Task: estimate the HSE06 ΔSCF on r2SCAN+rVV10 geometries result for a surface Hf atom (bonded to 6 O, and to O of the adsorbate; 1.4 Å below the adsorbate-free surface's top heavy atom; one of 3 alike) beside intact adsorbed dicobalt hexacarbonyl tert-butylacetylene on HfO2(-111) (monoclinic, clean surface) (adsorbed at an areal density of 0.76/nm²) (remark: its lab check passed, but had no case like this; its calibration, in a metal, may not carry over; at best metastable, as a reacted form is lower; less sure, as electrons probably drifted into a level that the hole pulls down; less sure for a transition metal in a compound).
Answer: Hf 4f7/2 binding energy (referenced to the vacuum level of the adsorbate-free surface, calibrated to one measured line) 21.67 eV